Simulation summary

* HfZrVN3 (space group No. 156), W substituting for Zr, 1 out of 4: vdW-DF-cx (remark: doubtful: the cells may differ in a second way, such as a distortion that only some of them made, so their differences needn't come from the stated change) average DOS within approximately ±0.4 eV of the Fermi level 0.369 states/eV per atom
* CsLaSi4 (space group C2221), K substituting for Cs, 25% K: r²SCAN average DOS within approximately ±0.4 eV of the Fermi level 0.207 states/eV per atom
* MoW2Re (space group No. 40): RPBE average DOS within approximately ±0.4 eV of the Fermi level 0.750 states/eV per atom, formation energy referenced to the Pm-3n phases of W3Re and Mo3Re -6.049 meV atom⁻¹
* SiC (space group Pm): GFN1-xTB (tight binding) average DOS within approximately ±0.4 eV of the Fermi level 0.103 states/eV per atom
* Ru2CoAl3 (space group No. 65), neutral Ru monovacancy, supercell of 24 atoms: PBE (remark: doubtful) average DOS within approximately ±0.4 eV of the Fermi level 0.602 states/eV per atom
* post-perovskite CaRhO3: r²SCAN average DOS within approximately ±0.4 eV of the Fermi level 0.294 states/eV per atom, spin polarization ratio near the Fermi energy -71.14 %, maximum atom-resolved spin moment 0.583 μB
* rhenium (Re) (space group No. 194), neutral Re vacancy (site 1 of 2), supercell of 36 atoms: PBE average DOS within approximately ±0.4 eV of the Fermi level 0.819 states/eV per atom
* InSn (space group P4/mmm): PBE average DOS within approximately ±0.4 eV of the Fermi level 0.540 states/eV per atom
* ScZrGa2Ge2 (space group C2), Ti substituting for Sc, 1 in 6: r²SCAN average DOS within approximately ±0.4 eV of the Fermi level 0.400 states/eV per atom
* ordered Sn0.125Si0.875 (space group No. 156), neutral Si monovacancy (site 7 of 7), supercell of 32 atoms: LDA average DOS within approximately ±0.4 eV of the Fermi level 0.185 states/eV per atom
* ZrNbN2 (space group No. 51): PBEsol average DOS within approximately ±0.4 eV of the Fermi level 0.397 states/eV per atom
* LiAlSi (space group No. 129): PBEsol average DOS within approximately ±0.4 eV of the Fermi level 0.187 states/eV per atom
* TiTaCN (space group No. 160), neutral Ti monovacancy, supercell of 28 atoms: PBEsol average DOS within approximately ±0.4 eV of the Fermi level 0.266 states/eV per atom
* HfTa2C3 (space group P-3m1), B substituting for C (next to 3 Hf and 3 Ta), 1 in 12: PBEsol average DOS within approximately ±0.4 eV of the Fermi level 0.274 states/eV per atom
* ordered Hf0.5Zr0.5N (space group No. 164): LDA average DOS within approximately ±0.4 eV of the Fermi level 0.252 states/eV per atom
* CaSnPb2 (space group P4/mmm): WC average DOS within approximately ±0.4 eV of the Fermi level 0.451 states/eV per atom